PBEsol on r²SCAN geometries predicts that In at an interstitial site in zirconium diboride in P6/mmm (remark: not checked against measurements; may not be converged with the cell's size; it pushes an atom of B off its site) has a solution energy (against bulk In) of 11.46 eV.
DFT (r2SCAN) gives S at an interstitial site in tantalum disilicide in P6_222 (most stable site, S takes a site of Si and pushes that atom out, S next to 3 Si and 4 Ta, host Si displaced off the lattice sites, S taken from H2S with release of H2) (remark: not checked against measurements) a solution energy (without zero-point energy) of 5.44 eV and a solution energy (with zero-point energy) of 5.37 eV.